First-principles data

According to r2SCAN, of the electrons alone, at long wavelengths, LuAlF6 [R-3] has an optical index n of 1.408 and an optical anisotropy Δn of 0.003.

At the r2SCAN, of the electrons alone, at long wavelengths level, RbBrF6 (rubidium hexafluorobromate(V)) [No. 166] shows an optical index n of 1.530 and an optical anisotropy Δn of 0.031.